Calculated properties

- Rb2K3Cl5 (space group C2/m), -1.2% biaxial strain in the (010) plane: WC harmonic average of the effective mass of holes over crystal directions 1.259 m0, elastic strain energy 1.146 meV/atom, ⟨σ∥⟩ (tension positive) -0.593 GPa
- SbAl5PAs5 (space group Cm): MACE-MPA-0 (machine-learned potential) cell volume per atom 23.7 A^3/atom
- Ni₃Sn₄ (space group C2/m), biaxially strained by +1% in the (001) plane: AM05 D(E) averaged from about 0.2 eV below to about 0.2 eV above EF 0.420 states/eV per atom
- NaAsSSe (space group R3m): revPBE+D3(BJ) conduction-band effective mass 0.18 m0
- ZrTi₂MoN₄ (space group R3m), under 4.5 GPa: SCAN D(E) averaged from about 0.2 eV below to about 0.2 eV above EF 0.434 states/eV per atom
- NbV₃Se₈ (space group C2/m): HSEsol magnetization M 0.35 μB/atom
- BaInBO₃F₂ (space group P-62c): DFT (PBEsol) calculated energy band gap 3.74 eV
- NbSnS₂Se₂, two-dimensional (2D) nanosheet, at the lattice parameters of VSnS₂Se₂: DFT-LDA D(E) averaged from about 0.2 eV below to about 0.2 eV above EF 0.384 states/eV per atom
- ordered Cd₀.₅Zn₀.₅Te (space group P3m1), [11-20] axis strained uniaxially by +0.75%: bond-order (force field) elastic strain energy 0.312 meV/atom, uniaxial stress σ (positive in tension) 0.401 GPa
- HfZrNb2O8 (space group Pmm2), at 7.5 GPa: PET-MAD-S 1.6 (machine-learned potential) cell volume per atom 10.4 A^3/atom
- PdNi (space group P-3m1): DFT (PBE) elastic constant C12 140.9 GPa, elastic constant C13 128.9 GPa, elastic constant C33 267.7 GPa, elastic constant C44 40.15 GPa, maximum spin magnetic moment on a single atom 0.808 μ_B, directionally averaged bare plasma frequency 5.612 eV
- tolbachite (CuCl₂), +4.5% shear deformation between [100] and [010]: rev-vdW-DF2 average nearest-neighbour interatomic distance 2.283 Å, shortest center-to-vertex distance in the Cu coordination polyhedron 2.283 Å, maximum distance from Cu to its first-shell neighbors 2.292 Å